First-principles data

## CuInS$_{2}$ (110) (I-42d)/Si$_{3}$Ge (112) (P-4m2) [diamond structure (110)] heterostructure
r²SCAN+rVV10 results
remark: not checked against measurements
valence-band offset (CuInS$_{2}$ minus Si$_{3}$Ge): -0.32 eV
conduction-band offset (CuInS$_{2}$ minus Si$_{3}$Ge): -0.42 eV

## TaNi$_{2}$ (001) (I4/mmm)/Mo$_{3}$Ge (100) (Pm-3n) junction
r²SCAN+rVV10 results
ideal work of separation: 4.69 J/m2
shortest interfacial contact distance: 2.24 angstrom
contact potential V$_{c}$: 1.27 eV

## Ge$_{2}$Sb$_{2}$Te$_{5}$ (0001) (P-3m1)/GaSe (0001) (P6$_{3}$/mmc) heterostructure
r²SCAN+rVV10 with HSE06 band edges results
valence-band offset (Ge$_{2}$Sb$_{2}$Te$_{5}$ minus GaSe): 0.74 eV
conduction-band offset (Ge$_{2}$Sb$_{2}$Te$_{5}$ minus GaSe): -0.72 eV

## Cu$_{3}$Au (111) in contact with fluorite-type BaF$_{2}$ (110)
r²SCAN+rVV10 results
remark: this method failed a lab check: a work of adhesion's change between two substrates
ideal work of separation: 0.45 J/m2
W$_{adh}$ (upper limit 2 × metal surface energy): 0.45 J/m2
wetting angle: 136 °